- GdAg14Cd6GaSn6Te14Se14 in #1: r2SCAN+rVV10 mean atomic volume 29.8 Å3/atom
- Cu6GeMoS8 (111) surface in #216: r2SCAN meta-GGA (remark: may be polar) surface energy γ 0.54 J/m^2